First-principles data

| compound | space group | method | principal EFG component Vzz at the Y site [×10²¹ V/m²] | (Vxx − Vyy)/Vzz at the Y site | principal EFG component Vzz at the Sb site [×10²¹ V/m²] | (Vxx − Vyy)/Vzz at the Sb site | absolute value of eQV_zz/h at the antimony nucleus [MHz] | maximum antimony nuclear quadrupole resonance (NQR) frequency [MHz] |
|---|---|---|---|---|---|---|---|---|
| Pt5YSb | No. 123 | DFT (r2SCAN) | -0.49 | 0.00 | 1.74 | 0.00 | 22.9 | 6.87 |